DFT results

ordered Na$_{0.5}$Li$_{1.5}$O in Ibam by r2SCANh → theoretical E$_g$ 5.5 eV
BiNBr$_3$ in F222 by r²SCAN → magnetization M 0.0 μB/atom
FeWP$_2$ in P6$_3$/mmc by r²SCAN → largest site-resolved magnetic moment 1.79 μB, net magnetization 0.00 T, unsigned degree of spin polarisation at E$_F$ 0.0 %, E(lowest non-FM order) − E(FM) -13 meV per magnetic atom
Os$_2$Ra$_3$NaO$_9$ in P$\bar{3}$m1 by r²SCAN → atomic volume 14 Å³/atom
pyrochlore V$_2$Lu$_2$O$_7$ in Fd$\bar{3}$m by PBE0 → atomic volume 11 Å³/atom
Ti$_4$K$_2$F$_{13}$ in I4mm by r2SCAN+U → magnetization M 0.0 μB/atom
SnPbTl$_2$S$_4$ in P2$_1$2$_1$2 by r2SCAN+rVV10 → ΔE$_f$ -0.5 eV/atom
AlCd$_3$SbTe$_3$ in R3m by r2SCAN+D3 → mass per unit volume 5.46 g/cm^3, decomposition energy (negative if stable) 20 meV atom⁻¹